Calculated properties

When interstitial Co in rhombohedral Bi2Te3 (space group R-3m) is calculated with r2SCAN+rVV10, the d$_{min}$(Co–Te), q = +2 is 2.54 Å and the d$_{min}$(Co–Te), q = +1 is 2.80 Å.